- NaPd5As2 (Immm): r2SCAN meta-GGA lightness (L*) 77, CIELAB a* (+ red, − green) 1, color parameter b* 4, C*ab 4
- Sc4Pd2Ga5 (P2/m): r2SCAN meta-GGA lightness (L*) 78, CIELAB a* (+ red, − green) 4, color parameter b* 5, C*ab 6
- HfZrAs2Te2 (Imm2): r2SCAN meta-GGA lightness (L*) 69, CIELAB a* (+ red, − green) 2, color parameter b* -1, C*ab 3
- Sr3Mg3Ga8 (Immm): r2SCAN meta-GGA lightness (L*) 82, CIELAB a* (+ red, − green) 0.00, color parameter b* -3, C*ab 3
- GdHg3 (P63/mmc): r2SCAN meta-GGA lightness (L*) 82, CIELAB a* (+ red, − green) 1, color parameter b* 4, C*ab 4
- YAgTe2 (Amm2): r2SCAN+rVV10 lightness (L*) 66, CIELAB a* (+ red, − green) -5, color parameter b* 4, C*ab 6
- PaCrAl (C2/m): r2SCAN meta-GGA lightness (L*) 80, CIELAB a* (+ red, − green) -1, color parameter b* 2, C*ab 3
- YSb2 (Cmce): r2SCAN+rVV10 lightness (L*) 72, CIELAB a* (+ red, − green) 3, color parameter b* 2, C*ab 3
- Mo2NiP3 (C2/m): r2SCAN meta-GGA lightness (L*) 77, CIELAB a* (+ red, − green) -1, color parameter b* 4, C*ab 5
- Sr4Pd3P (Pmm2): r2SCAN meta-GGA lightness (L*) 67, CIELAB a* (+ red, − green) 2, color parameter b* 0.00, C*ab 2
- InZrSeS (R3m): r2SCAN meta-GGA lightness (L*) 68, CIELAB a* (+ red, − green) -8, color parameter b* -1, C*ab 8
- La4CoBi (C2/c): r2SCAN meta-GGA lightness (L*) 76, CIELAB a* (+ red, − green) 1, color parameter b* 1, C*ab 1
- Y3Cu2Ga9 (Immm): r2SCAN meta-GGA lightness (L*) 82, CIELAB a* (+ red, − green) -1, color parameter b* 3, C*ab 3
- Hf2PdPt3 (P4mm): r2SCAN meta-GGA lightness (L*) 68, CIELAB a* (+ red, − green) 3, color parameter b* -1, C*ab 3
- LaNiPdGe2 (I-4m2): r2SCAN meta-GGA lightness (L*) 72, CIELAB a* (+ red, − green) -3, color parameter b* 1, C*ab 3
- Pt12ZnGa3 (P4/mmm): r2SCAN meta-GGA lightness (L*) 84, CIELAB a* (+ red, − green) -3, color parameter b* -1, C*ab 3